First-principles data

crystal	symmetry	theory	result
Ag$_{2}$Cr$_{2}$SbS$_{6}$	C2/m, #12	r²SCAN	elastic constant C$_{46}$ 2.1 GPa
Ca2Ir2Zn3Ga	Cm	r²SCAN	color coordinate L* 82; CIE a* -2; CIELAB yellow-blue coordinate b* 3; chroma C* 3
C$_{14}$H$_{10}$N$_{2}$O$_{4}$W	C2/c, #15	r²SCAN+rVV10	2p orbital population per N atom (occupied states) 3.2; centre of gravity of the occupied N 2p states with respect to the top of the valence band -5.21 eV; 1s orbital population per H atom (occupied states) 0.6; centre of gravity of the occupied H 1s states with respect to the top of the valence band -6.73 eV; 5d orbital population per W atom (occupied states) 5.0; centre of gravity of the occupied W 5d states with respect to the top of the valence band -2.26 eV
orthorhombic Al10Ru2U	No. 63	r²SCAN	6d orbital population per U atom (occupied states) 2.9; E$_{F}$-referenced center of mass of the occupied U 6d partial DOS -2.94 eV; 5f orbital population per U atom (occupied states) 3.0; E$_{F}$-referenced center of mass of the occupied U 5f partial DOS -0.47 eV; 4d orbital population per Ru atom (occupied states) 7.7; E$_{F}$-referenced center of mass of the occupied Ru 4d partial DOS -2.74 eV
LaMoN$_{2}$	P4/mmm, #123	r²SCAN	minimum molybdenum–nitrogen bond distance d$_{min}$ 2.02 Å; minimum lanthanum–nitrogen bond distance d$_{min}$ 2.68 Å
monoclinic UCr2K2Se6	No. 12	r²SCAN+rVV10 shifted to the HSE06 gap	refractive index extrapolated to infinite wavelength 2.48; optical permittivity ε$_{opt}$ 6.13; refractive index n (λ = 589 nm) 2.70; Δn (long-wavelength limit) 0.364; birefringence at 589 nm 0.652; E$_{onset}$ (direct absorption, α = 1/μm) 1.88 eV
Ti$_{2}$Pt$_{2}$Cu	P4/mbm, #127	r²SCAN	resistivity–mean free path product along the worst axis 20.6 ×10⁻¹⁶ Ω m²
WCr5	Cmmm	r²SCAN	color coordinate L* 81; CIE a* -2; CIELAB yellow-blue coordinate b* 1; chroma C* 2
BaCuNpSe3	P21/m	r²SCAN+rVV10 shifted to the HSE06 gap	calculated energy difference ΔE (absorption onset minus band gap) 0.28 eV; E$_{onset}$ (direct absorption, α = 10/μm) 2.36 eV; α at 589 nm (direct transitions only) 5.2 per μm; limiting efficiency of a 0.5-micrometre-thick solar cell based on the direct absorption spectrum 23.3 %
RbCa$_{2}$Cl$_{5}$	Immm, #71	r²SCAN+rVV10	VB1–VB2 splitting 0.13 eV
Nb$_{5}$Ga$_{2}$As	I4/mcm, #140	r²SCAN	real part of the dielectric function at 633 nm 4.6; imaginary permittivity ε″ at 633 nm 21
Mg$_{4}$Pt$_{2}$Cu	R$\bar{3}$m, #166	r²SCAN	real part of the dielectric function at 633 nm -17; imaginary permittivity ε″ at 633 nm 15
ScZrIn$_{3}$	P2$_{1}$/c, #14	r²SCAN	ΔE$_{f}$ -0.41 eV atom⁻¹
Ca$_{3}$Ni$_{2}$Zn$_{4}$	C2/m, #12	r²SCAN	average atomic basin volume of calcium from Bader analysis 14.5 Å^3; average atomic basin volume of nickel from Bader analysis 19.8 Å^3; average atomic basin volume of zinc from Bader analysis 23.7 Å^3
Ca3Ni4As4	Pmmm	r²SCAN	unscreened plasma frequency 2.57 eV; Fermi velocity v$_{F}$ (rms) 2.91 ×10⁵ m/s; λ × ρ$_{0}$ 26.6 ×10⁻¹⁶ Ω m²; lowest Drude plasma frequency 2.19 eV; largest principal value of ω$_{p}$ 3.09 eV; electrical resistivity times electron mean free path (ρ·λ) for transport along the best axis 18.1 ×10⁻¹⁶ Ω m²
SrZn$_{2}$Ga$_{3}$	P6/mmm, #191	r²SCAN	minimum zinc–gallium bond distance d$_{min}$ 2.65 Å; minimum strontium–zinc bond distance d$_{min}$ 3.30 Å